First-principles data

Q: What does r2SCAN meta-GGA give for an O atom (bonded to 1 In, 1 Ga and 2 Zn at 1.88 to 2.18 Å) in amorphous InGaZnO4 (a-InGaZnO4) (sample 3, generated by quenching, no defect introduced) (remark: such values missed their lab check; a learned potential made the glass)?
A: The ¹⁷O quadrupole coupling constant (C_Q) is -3.24 MHz and the quadrupolar asymmetry is 0.75.